pyrochlore yttrium iridate (double counting: following, bands: r2scan, kelvin: 600) was studied in r2SCAN+DMFT at 600 K, paramagnetic, with an assumed rate for phonons, where its DMFT resistivity at 600 K equals 437 μΩ·cm.

Within r2SCAN+U, CrMnCuO4 (#91) is found to have a cell volume per atom of 10.3 Å3/atom.

Within r2SCAN, BeZn3Se4 (#215) is found to have a compression modulus of 68 GPa.

Within r2SCAN+rVV10, the (21-31) surface of NF3 (trifluoramine) (#160) is found to have a surface energy of 0.07 J/m^2.

rutile TiO2 (P42/mnm) (temperature: 900, bands: hse06, carriers: holes, doping: 19) was studied in r2SCAN's bands fitted to HSE06's (with spin-orbit coupling), where its band gap used in the calculation (HSE06 with spin-orbit coupling) equals 3.39 eV.

Within r2SCAN, the (3-1-21) surface of AlIn3F6 (#148) is found to have a surface energy of 0.14 J/m^2.

Rb3MgTiBr9 (P6322) was studied in r2SCAN, of the electrons alone, at long wavelengths, where its optical index n equals 1.853 and its linear birefringence equals 0.020.

Within HSE06, HgMgS2 (#12) is found to have a cell volume per atom of 23.2 Å3/atom.

Within r2SCAN+U, V4Ta2O9 (#2) is found to have a modulus of elasticity in shear of 77 GPa and an elastic modulus (E) of 201 GPa.

Within r2SCAN, scheelite-type yttrium orthoarsenate is found to have an enthalpy of formation of -2.61 eV atom⁻¹.

Within r2SCAN, the (-141) surface of NaBa4Ge2ON5 (P-1) is found to have a surface energy of 0.69 J/m^2.

Within r2SCAN, the (01-13) surface of Zn6Cu5Pd (#164) is found to have a surface energy of 1.43 J/m^2.

Sc3SbTe2 (#63) (spin-orbit: if heavy) was studied in Ziman's formula (on r2SCAN's electron-phonon coupling, with PBEsol's spin-orbit correction), where its temperature coefficient of the phonon-limited resistivity at room temperature (r2SCAN, with any spin-orbit correction) equals 0.368 % per K.

VBrF2 (#12) (temperature: 300) was studied in r2SCAN+U+rVV10 (remark: without scattering by spins), where its lattice thermal conductivity κl along the highest-conductivity direction at room temperature, calculated using r²SCAN+U with a dispersion correction equals 8.2 W/mK, its r2SCAN+U BTE mean phonon thermal conductivity at room temperature neglecting phonon-isotope scattering equals 5.83 W/mK, its κL along a at room temperature (BTE, r2SCAN+U) equals 1.28 W/mK, its lattice thermal conductivity along the b axis at room temperature (BTE, r2SCAN+U) equals 8.25 W/mK and its r²SCAN+U Boltzmann transport lattice thermal conductivity κ_lat along [001] at room temperature equals 7.91 W/mK.

Sn2AuP3 (#9) was studied in r2SCAN, where its magnetization M equals 0.00 μB/atom.

Within phonons alone in r2SCAN, at 300 K, Ir2LiAs (#225) is found to have a r2SCAN electron mean free path at room temperature of 25.6 nm.

Within PBEsol, ZnAg3Pd2 (#123) is found to have a resistivity of a square wire of width 8 nm at room temperature of 17.3 μΩ·cm.

Within HSE06, NaBO2 (sodium metaborate) (#167) is found to have a calculated band gap of 6.04 eV.

N3H12RbGe4Br12 (#1) was studied in r2SCAN+rVV10, where its cell volume per atom equals 20.9 Å3/atom.

Within r2SCAN, Ti3C2O2 (#166) is found to have a magnetization M of 0.00 μB/atom.

WPb3O6 (#146) was studied in HSE06, of the electrons alone, at long wavelengths, where its linear birefringence equals 0.169 and its optical index n equals 2.321.

MnPaCSb (#129) was studied in r2SCAN, where its calculated band gap equals 0.41 eV.

Within r2SCAN+rVV10, Hg4As6O11 (#15) is found to have a cell volume per atom of 18.3 Å3/atom.

Within r2SCAN, TbB3O6 (terbium metaborate) (#5) is found to have a calculated density of 4.08 g/cc and a decomposition energy (negative if stable) of 69 meV/atom.

AlB2-type calcium disilicide was studied in r2SCAN, where its calculated density equals 2.62 g/cc, its decomposition energy (negative if stable) equals 94 meV/atom, its E_coh equals 4.14 eV atom⁻¹ and its DOS(EF) equals 0.51 per eV per atom. In experiments on CaSi2 (R-3m), the density is 2.5 g/cm³ (298 K).

BiK3Te3 (#198) was studied in r2SCAN+rVV10, where its modulus of elasticity in shear equals 8 GPa and its elastic modulus (E) equals 19 GPa.

Na3HTe (Pm-3m) was studied in r2SCAN, where its enthalpy of formation equals -0.80 eV atom⁻¹.

Within r2SCAN+rVV10, WTe3O9 (P1) is found to have a cell volume per atom of 14.0 Å3/atom.

Sr5CaO6 (C2/m) was studied in HSE06, where its calculated lowest direct bandgap equals 4.95 eV.

PbSr3SeS3 (#123) was studied in r2SCAN+rVV10, where its cell volume per atom equals 27.7 Å3/atom.

Pt2ZnO5 (#62) (temperature: 300) was studied in r2SCAN, where its r2SCAN Boltzmann-transport lattice thermal conductivity κl along the best-conducting direction at room temperature equals 59.11 W/mK, its κL (avg., isotopically pure, 300 K, r2SCAN-BTE) equals 26.78 W/mK, its fractional four-phonon contribution to the inverse lifetime of heat-carrying phonons at room temperature from Boltzmann transport theory at the r2SCAN level equals 9.4 %, its phonon mean free path at 50% cumulative lattice thermal conductivity at room temperature (BTE, r2SCAN) equals 81.9 nm, its κL along a at room temperature (BTE, r2SCAN) equals 14.40 W/mK and its lattice thermal conductivity along the b axis at room temperature (BTE, r2SCAN) equals 59.11 W/mK.

Within r2SCAN, TiLaSbO6 (#149) is found to have a modulus of elasticity in shear of 57 GPa and an elastic modulus (E) of 150 GPa.